{"formula": "Y2RhZn", "sg": "P4/mmm", "case": "+1.5% biaxial strain in the (001) plane", "xc": "r²SCAN", "remark": "doubtful", "density of states within about 0.2 eV of the Fermi energy [states/eV per atom]": 0.671, "⟨vF⟩ [10⁵ m/s]": 4.887}